Calculated properties

A surface O atom (bonded to 3 Ti; accepting an H bond from N; 0.1 Å below the adsorbate-free surface's top heavy atom) beside reacted trimethyl(pyrrolidino)silane (turned into C7H18NSi (with H from the slab, with no bond to the surface)) on TiN(111) covered by 2/3 ML O + 1/3 ML OH, both on the N sites that continue the bulk lattice (surface coverage 1.08 nm⁻²) was studied in r2SCAN+rVV10 (remark: an idealized termination; other products may be lower), where its length of the O–Ti bond equals 2.03 Å and its d(H···A) of the H-bond accepted from N equals 1.50 Å.
A surface O atom (bonded to Ti; accepting an H bond from N, accepting 2 H bonds from O; 0.2 Å below the adsorbate-free surface's top heavy atom) beside reacted NH3 (turned into NH4 (with H from the slab, with no bond to the surface)) on hydroxylated anatase TiO2(001), with 4.7 terminal OH per nm² (coverage 0.78 per nm²) was studied in r2SCAN+rVV10 (remark: the real surface's full reconstruction is left out; other products may be lower), where its length of the O–Ti bond equals 1.72 Å, its shortest d(H···A) of the accepted O–H···A hydrogen bonds equals 1.57 Å and its d(H···A) of the H-bond accepted from N equals 1.60 Å.